B2 Hf1 O6 Sr1 [R-3]
functional: DFT-r2SCAN
electronic permittivity: 3.13
ionic permittivity: 7.69
refractive index: 1.77
birefringence: 0.131
reflectance below the gap: 0.077
electronic polarisability: 12.0 Å³ per formula unit

Ba2 Cu1 La4 O10 Pt1 [Cmmm], at 300 K
functional: DFT-r2SCAN
lattice thermal conductivity: 2.6 W/(m K)
isotopically pure lattice thermal conductivity: 2.6 W/(m K)
lattice thermal conductivity in 100 nm grains: 2.2 W/(m K)
lattice thermal diffusivity: 1.1 mm²/s
isochoric heat capacity: 2.30 MJ/(m³ K)
heat capacity weighted anharmonic linewidth percent of frequency: 3.2

Au1 P1 [Imma], holes
functional: r2SCAN + SOC
remark: The undoped crystal's own electrons and holes change the coefficient by 10 μV/K or more up to 10¹⁸ per cm³ at 600 K and up to 10¹⁹ at 900 K, and the second set's often at heavier doping and lower temperature too. Those values hang on the gap, and on giving electrons and holes the same relaxation time. r2SCAN usually makes a gap too narrow. HSE06 gives these bands a gap of 1.19 eV
Seebeck coefficient at 900 K (doping 1e+18 per cm³): 18 μV/K
Seebeck coefficient at 900 K (doping 1e+19 per cm³): 520 μV/K
Seebeck coefficient at 900 K (doping 1e+20 per cm³): 365 μV/K
Seebeck coefficient at 900 K (doping 1e+21 per cm³): 168 μV/K

Bi1 Co1 Zr1 [F-43m]
functional: DFT-r2SCAN
mean phonon frequency (Zr): 172 cm-1
mean phonon frequency (Co): 202 cm-1
mean phonon frequency (Bi): 114 cm-1

Al2 Mg2 Se3 Te2 [P-3m1], electrons
functional: r2SCAN + SOC
Seebeck coefficient at 600 K (doping 1e+18 per cm³): -598 μV/K
Seebeck coefficient at 600 K (doping 1e+19 per cm³): -400 μV/K
Seebeck coefficient at 600 K (doping 1e+20 per cm³): -211 μV/K
Seebeck coefficient at 600 K (doping 1e+21 per cm³): -69 μV/K

TiNiSi-type MnCoGe
functional: DFT-PBEsol
electron phonon coupling lambda (carriers by spin, minority): 0.59
transport electron phonon coupling (carriers by spin, minority): 0.60

Ag2SiSe3 [Cmc21]
functional: r2SCAN+rVV10
remark: without LO-TO splitting
highest zone-center phonon: 457 cm-1

CaNi2O3(O2) [Pmmn], at 600 K
functional: r2SCAN+U
frequency below which heat is carried (50%): 76 cm-1
frequency below which heat is carried (90%): 225 cm-1

silicon phosphide [R-3m], holes
functional: r2SCAN + SOC
remark: The undoped crystal's own electrons and holes change the coefficient by 10 μV/K or more up to 10¹⁸ per cm³ at 600 K and up to 10¹⁹ at 900 K, and the second set's often at heavier doping and lower temperature too. Those values hang on the gap, and on giving electrons and holes the same relaxation time. r2SCAN usually makes a gap too narrow. HSE06 gives these bands a gap of 1.09 eV
Seebeck coefficient at 600 K (doping 1e+18 per cm³): 518 μV/K
Seebeck coefficient at 600 K (doping 1e+19 per cm³): 332 μV/K
Seebeck coefficient at 600 K (doping 1e+20 per cm³): 147 μV/K

F4 Mn1 Tl1 [C2/c]
functional: r2SCAN+U
formation energy: -2.57 eV/atom

Mg2 O4 Pd1 [Imma], at 300 K
functional: DFT-r2SCAN
frequency below which heat is carried in 100 nm grains (50%): 128 cm-1
frequency below which heat is carried in 100 nm grains (90%): 294 cm-1

ordered CuAlTe1.5S0.5 [C2]
functional: r2SCAN and r2SCAN+rVV10
remark: signs depend on the cell's orientation
Pockels coefficient (r63): -1.33 pm/V
Pockels coefficient (r52): -1.24 pm/V
Pockels coefficient (r41): -1.18 pm/V
Pockels coefficient (r43): -1.18 pm/V
Pockels coefficient (r32): -0.98 pm/V
Pockels coefficient (r12): 0.79 pm/V